DFT results

## hcp Lu (0001) grown on fluorite CaF$_{2}$ (111)
r²SCAN+rVV10 results
remark: this method failed a lab check: work of separation
work per unit area to separate the interface into two free surfaces: 0.844 J m⁻²

## orthorhombic Ca$_{2}$Sn (100) grown on hexagonal GaN (10-10)
r²SCAN+rVV10 results
work per unit area to separate the interface into two free surfaces: 1.68 J m⁻²
shortest film–substrate distance: 2.33 Å
interface dipole: -1.52 eV